DFT-PBEsol gives the band of the bend of OH bonded to Si (the higher in wavenumber of 2 such; one mode per cell) at the reacting site after the step O-SiH3* + H2O → O-SiH2(OH)* + H2 (earlier: SiH3(NiPr2) binds at O-H and loses NiPr2 as HNiPr2) on α-cristobalite SiO2(101) with 4.9 single silanols per nm² (1.6 nm² cell) (remark: not checked against measurements; the product may have lower forms; rough, from few k-points) an IR band intensity per simulation cell (sum over both field directions parallel to the surface) of 120 km/mol.
DFT (r2SCAN) gives Ga-substituted m-phase ZrO2 (P21/c) with a Ga cation fraction of 6.25% and a compensating O-vacancy fraction of 1.56% (εxx = εyy = 0% referred to the polar phase's (001) plane, this phase's own lowest-energy orientation, one SQS realization, Zr30Ga2O63) (remark: not checked against measurements) a direction-averaged clamped-strain static permittivity of 19.9, a clamped out-of-plane static dielectric constant with the long axis normal to the film and the 2-fold axis in-plane of 17.0, an average high-frequency dielectric constant ε∞ of 4.81, a smallest principal component of the clamped static dielectric tensor of 16.6, an intermediate principal low-frequency dielectric constant at constant strain, ionic plus electronic of 21.2 and a maximum principal static dielectric constant, strain-clamped of 22.0.
CCSD(T) with measured sublimation enthalpies and rev-vdW-DF2's formation energy of the solid gives the reaction Ti(CH3)Cl3(g) + 9/2 [Al(CH3)2Cl]2(g) → Al3Ti(s) + 6 Al(CH3)Cl2(g) + 13 CH3(g) an enthalpy change of the reaction at 298 K of 26.85 eV.
PBEsol ΔSCF on r2SCAN geometries predicts that N replacing O (N_O) in cuprite (Cu2O) (charge -1, atom: O with 4 Cu at 1.83 to 1.87 Å, 3.7 Å from the defect) (remark: such values missed their lab check) has an EB(O 1s) − EB(O 1s, perfect crystal) of -0.56 eV.